Computed values

compound; symmetry; case; theory; remark; surface energy [J/m²]
Al2Au2Sr (100); I4/mmm; 8.6 Å film; PBEsol; -; 1.11
Pd3Fe (11-20); R-3m; 6.8 Å film; r2SCAN; -; 1.81
Ga3Mn (100); P42/mnm; 15.4 Å film; PBEsol; -; 1.67
Co4Ni; Immm; (001) surface, 12.2 Å film; MEAM (force field); -; 1.91
Ni2Y2Se (11-20); R-3m; 7.8 Å film; PET-OMat-S (machine-learned potential); -; 1.19
Pd4P (001); I41/a; 5.6 Å film; PBEsol; -; 1.75
LaFeSi3; I4mm; (100) surface, 8.3 Å film; PET-OMat-S (machine-learned potential); -; 1.21
AlB2-type Ga2Ba (11-20); -; 8.7 Å film; PET-OMAD-S (machine-learned potential); -; 0.69
AlIrTh (10-10); P-62m; 6.2 Å film; SevenNet-0 (machine-learned potential); -; 1.14
RuWTaTi (110); P4mm; 4.4 Å film; HSE06; doubtful: it includes the strain energy of another functional's geometry; 3.06
GaBiTeO6 (11-20); P312; 10.4 Å film; HSEsol+SOC; doubtful: it includes the strain energy of another functional's geometry; 1.12
GaPt2La (11-20); P63/mmc; 10.9 Å film; vdW-DF-C09; doubtful: it includes the strain energy of another functional's geometry; 1.56
In2AuPd (10-10); P-3m1; 10.9 Å film; MACE-MPA-0 (machine-learned potential); -; 0.58
CuBa2N2 (100); I4/mmm; 6.0 Å film; r2SCAN; -; 0.96
NiFe8 (100); I4/mmm; 8.4 Å film; PBEsol; -; 3.02
Ni2Co5 (001); C2/m; 5.4 Å film; r2SCAN; -; 2.63
SnAlMn4C2 (11-20); P-6m2; 5.9 Å film; SevenNet-0 (machine-learned potential); not the ground state; 1.60
AlFeMnW (110); F-43m; 8.2 Å film; r2SCAN; doubtful; 2.54
ScYSe2 (11-20); R3m; 3.8 Å film; BEEF-vdW; doubtful: it includes the strain energy of another functional's geometry; 0.77
Al5Ni4Ru (100); C2/m; 11.8 Å film; HSE12s; doubtful: it includes the strain energy of another functional's geometry; 1.99
CrTa5 (100); Cmmm; 9.2 Å film; HISS+SOC; doubtful: it includes the strain energy of another functional's geometry; 2.86
YTaO4 (yttrium tantalate); Pmn21; (100) surface plane, 3.5 Å film; r2SCAN; -; 0.77
AuPt2La2 (100); P4/mbm; 11.5 Å film; HSE06; doubtful: it includes the strain energy of another functional's geometry; 1.13
AlZn2Ca4 (10-11); R-3m; 8.7 Å film; HSE06; doubtful: it includes the strain energy of another functional's geometry; 0.53